{"compound": "rhombohedral ZrNbC2", "space_group": "R-3m, #166", "system": "(11-20)-oriented surface, t_film = 8.0 Å", "method": "PBE", "remark": "doubtful: it includes the strain energy of another functional's geometry", "γ_surf [J m-2]": 3.07}
{"compound": "monoclinic SnGeSi4O12", "space_group": "C2, #5", "method": "PBE", "ΔE_mix vs. C2 GeSi2O6 and C2 SnSi2O6 [meV per atom]": 4.183}
{"compound": "rhombohedral InAlSbBi", "space_group": "R3m, #160", "system": "(11-20)-oriented surface, t_film = 4.6 Å", "method": "SCAN", "remark": "doubtful: it includes the strain energy of another functional's geometry", "γ_surf [J m-2]": 0.41}
{"compound": "monoclinic IrCoGeSi", "space_group": "P2_1, #4", "system": "(001)-oriented surface, t_film = 14.3 Å", "method": "r2SCAN", "remark": "doubtful: it includes the strain energy of another functional's geometry", "γ_surf [J m-2]": 1.56}
{"compound": "thortveitite (Sc2Si2O7)", "space_group": "C2/m", "system": "(110) surface, 15.4 Å film", "method": "PBEsol", "ionization energy [eV]": 7.09}
{"compound": "B2NP", "space_group": "R3m", "system": "neutral P vacancy, 52-atom cell", "method": "LDA", "remark": "doubtful", "total spin magnetic moment of the cell [μB]": 1}
{"compound": "trigonal In3P2As", "space_group": "P3m1, #156", "system": "(11-20)-oriented surface, t_film = 6.4 Å", "method": "PBE", "γ_surf [J m-2]": 0.57}
{"compound": "4H-SiC", "space_group": "P63mc", "system": "(10-10) surface, 10.7 Å film, hydrogen-capped", "method": "SevenNet-0 (machine-learned potential)", "surface energy referenced to the bulk and molecular H2 [J m-2]": -0.163}
{"compound": "tetragonal TiWRh2", "space_group": "P4/mmm, #123", "system": "(110)-oriented surface, t_film = 9.8 Å", "method": "r2SCAN", "D(E) averaged from about 0.2 eV below to about 0.2 eV above E_F [states/eV per atom]": 0.979}
{"compound": "orthorhombic SnGeO4", "space_group": "Cmmm, #65", "system": "neutral point defect V_Sn, 24-atom supercell", "method": "PBE", "computed HOMO-LUMO gap [eV]": 0.000}
{"compound": "4H-Ge", "system": "(0001)-oriented surface, 6.6-Å-thick slab passivated with hydrogen", "method": "r2SCAN+D3(BJ)", "computed VBM–CBM gap [eV]": 1.10}
{"compound": "Sr3As4", "space_group": "Fdd2", "system": "(010) surface, 4.4 Å film", "method": "rev-vdW-DF2", "remark": "doubtful: it includes the strain energy of another functional's geometry", "γ_surf [J m-2]": 0.63}